DFT results

[PET-OMAD-S (machine-learned potential)] TaNb2W3Al2 (C2): bulk modulus = 196 GPa
[PBEsol] Zr2RuPd (P4/mmm), v_Ru⁰, 32-atom cell, from the pure elements: formation energy = 1.7 eV
[HSE06] LaGa2Al2 (I4/mmm), Ge_Al, 25% Ge: density of states within about 0.4 eV of the Fermi level = 0.377 states/eV per atom
[r2SCAN] Sr4MgZnAs4 (Cm): formation energy = -1.2 eV per atom
[r2SCAN] CaAg3Ga2 (P6/mmm), N_i⁰, 36-atom cell, from the pure elements: formation energy = 0.2 eV
[r2SCAN] InGaAlN3 (P63mc), v_N⁰ (next to 1 Ga and 3 In), 48-atom cell: mean outward shift of the defect site's first shell of neighbours = -0.055 Å, largest shift of a host atom = 0.227 Å
[r²SCAN+rVV10] In3Ga4P4As3 (R3m), neutral In-on-As antisite (next to 1 Ga and 3 In), 42-atom cell, from the pure elements: formation energy = 2.4 eV
[PBEsol] AuAl (I4/mcm), Ni_Al, 1 in 16: density of states within about 0.4 eV of the Fermi level = 0.326 states/eV per atom
[PBEsol] CsAsH2 (Cm): calculated smallest direct gap = 1.935 eV
[r2SCAN] CdHgSSe(100) (Pmn21), 6.3 Å film: surface energy = 0.3 J/m²
[HSE06] RbSnBi (P63mc): calculated gap between filled and empty levels = 0.194 eV
[vdW-DF2] Ti3WZn2 (P4/mmm): density of states within about 0.4 eV of the Fermi level = 0.908 states/eV per atom